First-principles data

| Crystal | Case | Functional | Remark | Result |
|---|---|---|---|---|
| Ag_i point defect near the interface of a-Al2O3 on a-InGaZn4O7 | 0.1 Å into the amorphous InGaZn4O7 from interface 1, bonded to 4 O at charge +3, bonded to 4 O + 1 Zn at charge +1 | TASK | one site in one model; one charge is only metastable; the glass itself may hold the carrier; not converged with the cell's size; its depth differs with its charge | transition level above valence band of amorphous InGaZn4O7 (+3/+2) -0.24 eV |
| N_O defect near the interface between amorphous HfO2 and the amorphous InGaZn4O7 beneath it | 0.7 Å into the amorphous HfO2 from interface 2, at a site bonded to 3 Hf | HSE06 | one site in one model; the defect moves or rebonds away from this site; includes a wider rearrangement of the stack; not converged with the cell's size; its depth differs with its charge; this method missed its lab check | transition level above valence band of amorphous InGaZn4O7 (+5/+4) 1.90 eV; transition level below conduction band of amorphous InGaZn4O7 (+5/+4) 0.57 eV; transition level above valence band of amorphous HfO2 (+5/+4) 1.90 eV; transition level below conduction band of amorphous HfO2 (+5/+4) 3.65 eV |